DFT results

Q: What does r2SCAN+rVV10 give for GaSSe (space group P1)?
A: The 4s orbital population per Ga atom (occupied states) is 1.0, the VBM-referenced center of mass of the occupied Ga 4s partial DOS is -7.86 eV, the 4p orbital population per Ga atom (occupied states) is 1.7, the 4p orbital population per Se atom (occupied states) is 4.2, the VBM-referenced center of mass of the occupied Se 4p partial DOS is -3.19 eV and the 3p orbital population per S atom (occupied states) is 4.6.

Q: What does r2SCAN+U give for MgNiCm2O6 (space group R-3)?
A: The 2p orbital population per O atom (occupied states) is 4.9 and the VBM-referenced center of mass of the occupied O 2p partial DOS is -2.74 eV.

Task: estimate the r²SCAN result for pyrite-type As2Pd.
Answer: 4d orbital population per Pd atom (occupied states) 8.9, occupied Pd 4d band center relative to the Fermi level -4.09 eV, 4s orbital population per As atom (occupied states) 1.7, occupied As 4s band center relative to the Fermi level -11.00 eV, 4p orbital population per As atom (occupied states) 3.4 and occupied As 4p band center relative to the Fermi level -3.43 eV

Q: What does r²SCAN give for PdPtZn (space group Cm)?
A: The 4d orbital population per Pd atom (occupied states) is 9.5, the occupied Pd 4d band center relative to the Fermi level is -2.79 eV, the 5d orbital population per Pt atom (occupied states) is 9.2, the occupied Pt 5d band center relative to the Fermi level is -3.15 eV, the 3d orbital population per Zn atom (occupied states) is 10 and the occupied Zn 3d band center relative to the Fermi level is -7.23 eV.

Q: What does r²SCAN give for Al5CoRh4 (space group P4/mmm)?
A: The 3d orbital population per Co atom (occupied states) is 8.0, the occupied Co 3d band center relative to the Fermi level is -1.99 eV, the 4d orbital population per Rh atom (occupied states) is 8.5, the occupied Rh 4d band center relative to the Fermi level is -3.53 eV, the 3p orbital population per Al atom (occupied states) is 2.1 and the occupied Al 3p band center relative to the Fermi level is -4.69 eV.

Task: estimate the r²SCAN result for Mn3P4 (space group C2/m).
Answer: 3d orbital population per Mn atom (occupied states) 5.8, occupied Mn 3d band center relative to the Fermi level -2.75 eV, 3p orbital population per P atom (occupied states) 3.6 and occupied P 3p band center relative to the Fermi level -4.09 eV

Task: estimate the r²SCAN result for InIr4La2Sn3 (space group P-4m2).
Answer: 5d orbital population per La atom (occupied states) 2.0, occupied La 5d band center relative to the Fermi level -2.55 eV, 4f orbital population per La atom (occupied states) 0.2, occupied La 4f band center relative to the Fermi level -1.72 eV, 5d orbital population per Ir atom (occupied states) 8.2 and occupied Ir 5d band center relative to the Fermi level -2.52 eV

Q: What does r²SCAN give for La6Ga2Bi (space group Immm)?
A: The 5d orbital population per La atom (occupied states) is 2.1, the occupied La 5d band center relative to the Fermi level is -1.19 eV, the 4f orbital population per La atom (occupied states) is 0.1, the occupied La 4f band center relative to the Fermi level is -0.86 eV, the 4s orbital population per Ga atom (occupied states) is 1.1 and the occupied Ga 4s band center relative to the Fermi level is -5.77 eV.